Computed values

r2SCAN+rVV10 with HSE06 band edges predicts that Ni_Mo in 2H-molybdenum ditelluride (P6₃/mmc, No. 194) (remark: less sure for a partly filled d or f shell; this method missed its lab check) has a charge-state transition level (+/0) referenced to the VBM of 0.47 eV, a charge-state transition level (+/0) under the CBM of 0.72 eV, a charge-state transition level (0/-) referenced to the VBM of 0.83 eV and a charge-state transition level (0/-) under the CBM of 0.36 eV. HISS predicts that the C_O–Kᵢ pair in alpha-quartz silica (total magnetic moment 0 μB for q = +3 and 1 μB for q = +2) (remark: it has rearranged away from the named sites; the same atoms are lower as another defect; the pair isn't bound at some charges; an unsure charge correction; this method missed its lab check) has a charge-state transition level (3+/2+) referenced to the VBM of 1.32 eV and a charge-state transition level (3+/2+) under the CBM of 7.65 eV. r2SCAN with HSE06 band edges + a hydrogenic model with r2SCAN's band mass gives Br on O's site in rhombohedral LaAlO3 (R-3c) (remark: r2SCAN misplaces the host's 4f levels; the host's gap may be too narrow; this method missed its lab check) a charge-state transition level (+/0) referenced to the VBM of 5.30 eV and a charge-state transition level (+/0) under the CBM of 0.01 eV. hybrid DFT (HSE06) gives the Si_Ga–Va_Ga pair in cubic gallium arsenide (lowest-energy configuration for each charge state) (remark: the spin is unsure) a charge-state transition level (0/-) referenced to the VBM of 0.30 eV, a pressure coefficient of the (0/-1) transition level relative to the valence band maximum of -12 meV/GPa and a shift per unit pressure of the (0/-1) trap depth measured from the conduction band edge, E_C − E_T of 129 meV/GPa. r2SCAN with HSE06 band edges predicts that Zn on Al's site in InAl3As4 (P-43m) (an ordered alloy) (remark: may be too deep; only probably shallow; this method missed its lab check) has a charge-state transition level (0/-) referenced to the VBM of 0.16 eV and a charge-state transition level (0/-) under the CBM of 1.99 eV. G0W0 from r2SCAN + r2SCAN relaxation energies predicts that Clᵢ in ordered In₀.₅Al₀.₅P (P4̄m2, No. 115) (remark: a lower state may be missing; a charge may not be stable; not converged with the cell's size; not checked against measurements) has a charge-state transition level (+/0) referenced to the VBM of 1.40 eV and a charge-state transition level (0/-) referenced to the VBM of 1.40 eV. r2SCAN with HSE06 band edges gives B_S in ordered ZnSe₀.₂₅S₀.₇₅ (P4̄3m, No. 215) (chemically ordered alloy) (remark: a charge may not be stable; an unsure finite-size correction; the host's gap may be too narrow) a charge-state transition level (5+/3+) referenced to the VBM of 0.15 eV and a charge-state transition level (5+/3+) under the CBM of 2.88 eV. hybrid DFT (HSE06) gives Pd on Ta's site in ferroelectric LiTaO3 (R3c) (remark: less sure for a partly filled d or f shell; a charge may not be stable; the host's gap is unsure) a charge-state transition level (2+/+) referenced to the VBM of 1.02 eV, a charge-state transition level (2+/+) under the CBM of 4.41 eV, a charge-state transition level (+/0) referenced to the VBM of 1.20 eV, a charge-state transition level (+/0) under the CBM of 4.23 eV, a charge-state transition level (0/-) referenced to the VBM of 1.23 eV and a charge-state transition level (0/-) under the CBM of 4.20 eV. G0W0 from r2SCAN + r2SCAN relaxation energies gives interstitial Ni in cubic Sc2O3 (Ia-3) (remark: a lower state may be missing; less sure for a partly filled d or f shell; an unsure finite-size correction; the carriers may be the host's own; a charge may not be stable; the host's gap may be too narrow; not converged with the cell's size; not checked against measurements) a charge-state transition level (4+/3+) referenced to the VBM of 0.60 eV. DD-r2SCAN gives C_O in magnesium oxide (Fm3̄m, No. 225) (total magnetic moment 3 μB for q = +1 and 2 μB for q = 0) a charge-state transition level (+/0) referenced to the VBM of 3.64 eV and a charge-state transition level (+/0) under the CBM of 4.98 eV. DFT (r2SCAN) predicts that the Sc_Ga–Nᵢ pair in wurtzite gallium nitride (P6₃mc, No. 186) (total magnetic moment 2 μB for q = +1 and 1 μB for q = 0) (remark: this method missed its lab check) has a charge-state transition level (+/0) referenced to the VBM of 0.88 eV and a charge-state transition level (+/0) under the CBM of 1.48 eV. hybrid DFT (HSE06) predicts that Ir_Zr in monoclinic zirconia (total magnetic moment 0 μB for q = -1 and 1 μB for q = -2) (remark: one charge is never the lowest (negative U)) has a charge-state transition level (-/2-) referenced to the VBM of 4.50 eV and a charge-state transition level (-/2-) under the CBM of 0.79 eV. DD-r2SCAN predicts that the Si_Ga–Zn_Ga pair in β-gallium oxide (C2/m, No. 12) (lowest-energy configuration for each charge state) (remark: not checked against measurements) has a charge-state transition level (+/0) referenced to the VBM of 1.44 eV, a pressure coefficient of the (+1/0) transition level relative to the valence band maximum of -11 meV/GPa and a shift per unit pressure of the (+1/0) trap depth measured from the conduction band edge, E_C − E_T of 56 meV/GPa. r2SCAN with HSE06 band edges predicts that Li on Ti's site in cubic SrTiO3 (Pm-3m) (remark: the host's gap is unsure; the carriers probably lie mostly on the host's atoms) has a charge-state transition level (+/0) referenced to the VBM of 0.58 eV and a charge-state transition level (+/0) under the CBM of 2.75 eV. G0W0 from r2SCAN + r2SCAN relaxation energies gives Pd_B in c-boron nitride (remark: less sure for a partly filled d or f shell; a charge may not be stable; an unsure finite-size correction; the host's gap may be too narrow; not converged with the cell's size; not checked against measurements) a charge-state transition level (2-/3-) referenced to the VBM of 6.12 eV. hybrid DFT (HSE06) predicts that CO-substituted 1T-PtSe₂ single layer, CO on the Se sublattice, free-standing (remark: such values missed their lab check) has a charge-state transition level (+/0) referenced to the VBM of 0.22 eV, a charge-state transition level (+/0) under the CBM of 1.76 eV, a vacuum-aligned ε(+1/0) of -5.91 eV, a charge-state transition level (0/-) referenced to the VBM of 1.30 eV, a charge-state transition level (0/-) under the CBM of 0.68 eV and a vacuum-aligned ε(0/-1) of -4.84 eV. DD-r2SCAN predicts that the Si_Hf–Hᵢ pair in monoclinic hafnium oxide (P2₁/c, No. 14) (total magnetic moment 1 μB for q = 0 and 0 μB for q = -1) (remark: one charge is never the lowest (negative U)) has a charge-state transition level (0/-) referenced to the VBM of 2.83 eV and a charge-state transition level (0/-) under the CBM of 3.75 eV. hybrid DFT (HSE06) gives the Ge_C–Hᵢ pair in cubic diamond (carbon) (overall spin moment 1 μB when the defect charge is 0, 0 μB when it is -1, metastable arrangement when it is 0) (remark: the pair isn't bound at some charges) a charge-state transition level (0/-) referenced to the VBM of 3.88 eV and a charge-state transition level (0/-) under the CBM of 1.42 eV. HISS gives Cr on La's site in hexagonal La2O3 (P-3m1) (net spin 2 μB at charge +1 and 3 μB at charge 0) (remark: this method missed its lab check) a charge-state transition level (+/0) referenced to the VBM of 3.01 eV and a charge-state transition level (+/0) under the CBM of 2.88 eV. r2SCAN with HSE06 band edges gives K_Nb in rhombohedral lithium niobate (R3c, No. 161) (remark: the host's gap is unsure; the carriers probably lie mostly on the host's atoms) a charge-state transition level (2-/4-) referenced to the VBM of 2.19 eV and a charge-state transition level (2-/4-) under the CBM of 2.84 eV. hybrid DFT (HSE06) predicts that P on Si's site next to a vacancy of N in β-Si3N4 (P63/m) (on the N site with 3 Si neighbours at a mean 1.74 Å, net spin 1 μB at charge +1 and 0 μB at charge 0) (remark: one charge is never the lowest (negative U)) has a charge-state transition level (+/0) referenced to the VBM of 1.48 eV and a charge-state transition level (+/0) under the CBM of 4.29 eV. hybrid DFT (HSE06) predicts that Cr_Zn in ordered Mg₀.₅Zn₀.₅Se (P4̄m2, No. 115) (chemically ordered alloy) (remark: less sure for a partly filled d or f shell; the host's gap may be too narrow; this method missed its lab check) has a charge-state transition level (+/0) referenced to the VBM of 0.75 eV, a charge-state transition level (+/0) under the CBM of 2.19 eV, a charge-state transition level (0/-) referenced to the VBM of 2.48 eV and a charge-state transition level (0/-) under the CBM of 0.46 eV. G0W0 from r2SCAN + r2SCAN+rVV10 relaxation energies gives Pd_Mo in 2H-molybdenum diselenide (remark: less sure for a partly filled d or f shell; a charge may not be stable; not converged with the cell's size; not checked against measurements) a charge-state transition level (-/2-) referenced to the VBM of 1.30 eV. HISS predicts that Mg on Si's site next to Mg on Si's site in 4H-SiC (P63mc) (on the hexagonal site of Si and the quasi-cubic site of Si, net spin 2 μB at charge 0 and 3 μB at charge -1, in a metastable form at charge 0) (remark: may be a broken-symmetry spin state; the spin is unsure; this method missed its lab check) has a charge-state transition level (0/-) referenced to the VBM of 0.80 eV and a charge-state transition level (0/-) under the CBM of 2.89 eV.